First-principles data

compound  method  remark  migration barrier of the pair of substitutional Ag and a vacancy on Cu sites (along [11-4]) [eV]  migration barrier of the Ag interstitial or interstitialcy (along [1-10]) [eV]  migration barrier of the Ag interstitial or interstitialcy (along [11-4]) [eV]
Ag in fcc Cu: grain-boundary diffusion, Σ9 (221)[1-10] symmetric tilt  RPBE  the same calculation in r2SCAN missed its lab check  0.91  0.45  0.76